Computed values

Compound; Symmetry; Method; Remark; Polycrystalline longitudinal sound velocity [km/s]; Transverse sound velocity v_t of the polycrystalline aggregate [km/s]; θ_D from elastic constants [K]; lab value
Mg3Zn2CdTe6; Cm; PBEsol; -; 3.588; 1.769; 187.1; -
indium aluminum gallium antimonide In2AlGaSb4; I-4; PET-OMAD-S (machine-learned potential); -; 3.756; 2.052; 215.6; -
GaBSbP; I212121; PET-OMat-S (machine-learned potential); -; 5.558; 3.237; 398.4; -
Al2In2GaP3As2; Pm; MACE-MPA-0 (machine-learned potential); -; 5.342; 2.819; 324.9; -
zinc-blende GaSb; -; PBE; doubtful: the k-mesh, or the interpolation on it, may be too coarse; 3.683; 1.960; 208.8; longitudinal speed of sound 4.3 km/s, transverse speed of sound 2.52 km/s, Debye temperature 274 K (zincblende, 200 K, calorimetric)
In5GaSb3As3; Cm; SevenNet-l3i5+D3(BJ) (machine-learned potential); -; 3.522; 1.705; 182.4; -
Al2In3P3Sb2; Cm; PET-MAD-S 1.6 (machine-learned potential); -; 4.651; 2.561; 283.8; -
indium aluminum arsenide In3Al2As5; Imm2; PBEsol; -; 4.567; 2.510; 281.7; -
Cs2PtI6; Fm-3m; PET-MAD-S 1.6 (machine-learned potential); -; 1.807; 1.065; 100.7; -
Zn3CdTe2Se2; Fmm2; PBE; -; 3.726; 1.978; 216.8; -
In4GaAlN6; Cm; GFN1-xTB (tight binding); -; 4.762; 2.463; 328.9; -
hafnium zirconium nitride Hf3ZrN4; Pm-3m; PBEsol; -; 6.419; 3.674; 539.4; -
half-Heusler ScAuSn; F-43m; r²SCAN; -; 4.362; 2.401; 282.2; -
GaAlInP2As; Cm; MACE-MPA-0 (machine-learned potential); -; 5.380; 2.882; 334.5; -
zinc-blende GaP; F-43m; PBE+D3; -; 5.994; 3.534; 423.9; longitudinal speed of sound 6.32 km/s (298 K), transverse speed of sound 3.75 km/s, Debye temperature 460 K (cubic)
copper silver bromide CuAg3Br4; P-43m; PBEsol; -; 2.947; 0.975; 110.2; -